DFT results

ordered SnSe₀.₇₅S₁.₂₅ (R3m, no. 160), element: S, temperature: 600, vacancies: 2
functional: PET-MAD, by classical dynamics
remark: an upper limit
base-10 logarithm of the sulfur tracer diffusivity D* (or its upper bound) at 600 K and 2% vacancies on the S sublattice, by MD using a universal MLIP: -8.33 cm²/s
base-10 logarithm of the sulfur ion conductivity (or its upper limit) at 600 K with 2% vacancies on the sulfur sublattice from molecular dynamics using a universal machine-learning potential: -3.03 S/cm